## monoclinic YAgSe2 (yttrium silver selenide) (C2/m, monoclinic), +1% biaxial strain in the (010) plane
LDA results
energy relative to the unstrained structure: 1.336 meV/atom
avg. in-plane stress (+ = tension): 0.825 GPa

## monoclinic tungsten diphosphide, -3% biaxial strain in the (100) plane
PET-OMat-S (machine-learned potential) results
energy relative to the unstrained structure: 28.00 meV/atom
avg. in-plane stress (+ = tension): -10.53 GPa